First-principles data

Calculations on monoclinic Ga7SbSe20 (space group Cm) (gap: HSE06, wavelength: 589, thickness: 500) with an independent-particle absorption spectrum (r2SCAN, shifted to HSE06's gap) yield a calculated height of the onset of absorption above the band gap of 0.27 eV, a refractive index at 589 nm of 4.29 and a birefringence at 589 nm of 1.737.
With an independent-particle absorption spectrum (r2SCAN, shifted to HSE06's gap), we obtain for tetragonal AgBO4Zn2 (space group I-42m) (gap: HSE06, wavelength: 589, thickness: 500) a calculated height of the onset of absorption above the band gap of 1.01 eV, a refractive index at 589 nm of 2.03 and a birefringence at 589 nm of 0.040.
With an independent-particle absorption spectrum (r2SCAN, shifted to HSE06's gap), we obtain for monoclinic PbSe48Si23 (space group C2) (gap: HSE06, wavelength: 589, thickness: 500) a calculated height of the onset of absorption above the band gap of 0.24 eV, a refractive index at 589 nm of 2.47 and a birefringence at 589 nm of 0.415.